DFT results

free-standing (101)-oriented anatase TiO2 film (I41/amd, 6 cation layers thick), unpassivated slab, 2×1 in-plane supercell, 1 Ce in place of Ti per 39 Å², dopants mid-slab by one-shot HSE06 on r2SCAN+rVV10 orbitals and geometries (remark: not checked against measurements; one-shot gaps come out too wide in this compound; the k-mesh can miss a band edge) → electron affinity referenced to the higher of the slab's two vacuum levels 4.00 eV, E_EA on the low-vacuum-level side of the slab 3.96 eV, theoretical E_g (counting any surface states) 4.36 eV